Q: What does PBEsol give for Fe3Al2 [Fdd2, No. 43] ((010) biaxial strain, ε_∥ = -2.4%, ε_⊥ = 0)?
A: The mean distance to the nearest neighbour is 2.413 Å, the shortest distance from Al to its first shell of neighbours is 2.422 Å and the longest distance from Al to its first shell of neighbours is 2.966 Å.

Task: estimate the PBEsol result for Nb2MoIr3Co6 [Pmmm, No. 47].
Answer: density of states within about 0.4 eV of the Fermi level 0.846 states/eV per atom, spin polarisation near the Fermi level -0.83 % and largest spin moment on one atom 0.080 μB

Task: estimate the PBEsol result for Pt3Pd4 [R3, No. 146].
Answer: lowest optical phonon at the zone centre (negative if imaginary) 103.6 cm⁻¹

Task: estimate the r²SCAN result for Nb4ZrB6 [Cmmm, No. 65].
Answer: density 7.182 g/cm³, mean distance to the nearest neighbour 2.122 Å, lattice constant a 3.169 Å, lattice constant b 22.97 Å, lattice constant c 3.351 Å and mean distance from the Zr site to its 12 nearest neighbours 2.508 Å

Task: estimate the PBEsol+DMFT result for Mn2CoSn [F-43m, No. 216] (at 20 gigapascals).
Answer: calculated band gap 0.00 eV

Q: What does HISS give for LaSi2 [I41/amd] (on the lattice of CmSi2)?
A: The density of states within about 0.2 eV of the Fermi level is 0.407 states/eV per atom.

Q: What does HSE06 give for La2YLuO6 [Pm, No. 6]?
A: The calculated smallest direct gap is 5.694 eV.

Task: estimate the r²SCAN result for CuZnF5 [C2/m, No. 12].
Answer: net moment 0.21 μB/atom

Task: estimate the MS2 result for CrPt2In [P4/mmm, No. 123].
Answer: largest spin moment on one atom 3.581 μB

Task: estimate the MS2 result for SnWO5 [C2, No. 5] (+3% strain applied along the [010] axis).
Answer: mean electron mass 1.37 m_e

Q: What does MVS give for OsO4 [I-42m, No. 121] (at 2 gigapascals)?
A: The mean electron mass is 1.82 m_e.

Task: estimate the HSE06@PBE result for LaLuO3 [P3m1, No. 156].
Answer: calculated band gap 6.03 eV
When LaLuO3 (perovskite, Pnma) is measured, the optical gap is 5.6 eV.

Task: estimate the HSE06+D3 result for Si6H14O5 [C2, No. 5] (at 3 gigapascals).
Answer: calculated smallest direct gap 4.713 eV

Task: estimate the r²SCAN result for PdAgCuO4 [Imma, No. 74] (ε_biax = -0.5% in the (001) plane).
Answer: volume 11.8 Å³/atom

Task: estimate the PBEsol result for Sc5As4S [I4/mmm, No. 139].
Answer: volume 19.3 Å³/atom

Task: estimate the HSE06 result for K2ZrTaN6 [P4/mmm] (P4/mmm order with 67% unlike pairs).
Answer: calculated band gap 0.00 eV